{"compound": "tetragonal (P42/nmc) ZrO2 with Nd on 6.25% of the cation sites and compensating vacancies on 1.56% of the O sites", "system": "stress-free, one quasi-random Zr30Nd2O63 cell", "method": "r2SCAN+rVV10", "average Bader charge of Nd [e]": 2.22, "average Bader charge of Zr [e]": 2.69, "average Bader charge of O [e]": -1.35}
{"compound": "neodymium-doped Hf0.5Zr0.5O2, monoclinic P21/c polymorph, 18.8% cation-site substitution, 4.69% of O sites vacant as compensation", "system": "cell and ions relaxed to zero stress, single Hf13Zr13Nd6O61 SQS cell", "method": "r2SCAN+rVV10", "remark": "a more distorted form of the stress-free monoclinic phase is lower", "average Bader charge of Nd [e]": 2.20, "average Bader charge of Hf [e]": 2.72, "average Bader charge of Zr [e]": 2.66, "average Bader charge of O [e]": -1.36}
{"compound": "polar orthorhombic (Pca21) HfO2 with Nd on 12.5% of the cation sites and compensating vacancies on 3.12% of the O sites", "system": "stress-free, one quasi-random Hf28Nd4O62 cell", "method": "r2SCAN+rVV10", "remark": "the polar phase is strongly distorted", "average Bader charge of Nd [e]": 2.21, "average Bader charge of Hf [e]": 2.72, "average Bader charge of O [e]": -1.37}
{"compound": "t-phase HfO2 (P42/nmc) with 6.25% Nd (cation-site basis) and 1.56% compensating O vacancies (O-site basis)", "system": "film constrained in plane to the (111) net of the polar phase, biaxially strained by +2%, own lowest-energy orientation, alloy modeled by one Hf30Nd2O63 SQS", "method": "r2SCAN+rVV10", "remark": "the tetragonal cell is distorted, and is tetragonal only on average", "average Bader charge of Nd [e]": 2.22, "average Bader charge of Hf [e]": 2.73, "average Bader charge of O [e]": -1.37}